First-principles data

* methylated a-SiO₂ slab modeling SiOCH, bearing 2.8 Si-CH₃ groups and 1.4 OH groups per nm², reaction [C4H10O3P]* + Ru(PhEt)(Et-chd) → [C4H10O3P]Ru(PhEt)* + Et-chd (Ru(PhEt)(Et-chd) = (1-ethyl-1,4-cyclohexadiene)(ethylbenzene)ruthenium) at a full inhibitor layer of butylphosphonic acid (bound by BuPO3H2 + OH* → PC4H10O3* + H2O; 0.7 per nm²), 1.45 nm² surface unit cell, gas-phase pressure of 10 Pa: transition-state theory on r²SCAN+rVV10 (remark: not checked against measurements; from a constrained structure, not a true saddle; one patch of a glass that a learned potential made; the constraint may raise the top; the products lie above the transition state; the slab may have a lower form; with estimated vibrations) log10(r_net / s⁻¹) per site at 150 °C, competing reactions neglected -27.9, log10(r_net / s⁻¹) per site at 250 °C, competing reactions neglected -23.0, log10(r_net / s⁻¹) per site at 350 °C, competing reactions neglected -19.7
* amorphous HfO2 with 6.7 OH per nm², reaction O-[C3H9Si]* + HfCp(OMe)3 → O-Hf(C5H5)(OMe)2* + [C3H9Si]OMe (HfCp(OMe)3 = (cyclopentadienyl)trimethoxohafnium) at a full inhibitor layer of (dimethylamino)trimethylsilane (bound by SiMe3(NMe2) + H* → SiC3H9* + C2H7N; 2.5 per nm²), 1.19 nm² cell: ωB97M-V//r²SCAN+rVV10 (remark: not checked against measurements; from a constrained structure, not a true saddle; one patch of a glass that a learned potential made) saddle-point energy relative to the isolated reactants 0.03 eV, activation barrier from the adsorbed state 1.05 eV
* bare TiN(100) slab, reaction C2F3O2* → C2F3O* + O* at a full inhibitor layer of CF3COOH (bound by CF3COOH → C2O2F3* + ½ H2; 5.6 per nm²), supercell area of 1.78 nm²: transition-state theory on optB88-vdW//r²SCAN+rVV10 (remark: r2SCAN+rVV10 missed its lab check on layers' densities and losses; faster ways of decomposing weren't searched; the loss may only thin the layer; the product can fall back, so it assumes a further step that takes 1 s; the products may lie far above their lowest places; with estimated vibrations) log10(r_net / s⁻¹) per site at 150 °C, competing reactions neglected -27.0, log10(r_net / s⁻¹) per site at 250 °C, competing reactions neglected -21.9, log10(r_net / s⁻¹) per site at 350 °C, competing reactions neglected -18.4, log10(r_net / s⁻¹) per site at 450 °C, competing reactions neglected -15.9
* clean (111) facet of Cu, reaction [C5H7O2]* + Ru(PhEt)(Et-chd) → [C5H7O2]Ru(PhEt)* + Et-chd (Ru(PhEt)(Et-chd) = (1-ethyl-1,4-cyclohexadiene)(ethylbenzene)ruthenium) at a full inhibitor layer of acetylacetone (enol) (bound by Hacac → C5H7O2* + ½ H2; 2.7 per nm²), 1.48 nm² surface unit cell, gas-phase pressure of 10 Pa: transition-state theory on rev-vdW-DF2//r²SCAN+rVV10 (remark: not checked against measurements; from a constrained structure, not a true saddle; the true top may be higher; with estimated vibrations) log10(r_net / s⁻¹) per site at 150 °C, competing reactions neglected -13.9, log10(r_net / s⁻¹) per site at 250 °C, competing reactions neglected -11.1, log10(r_net / s⁻¹) per site at 350 °C, competing reactions neglected -9.2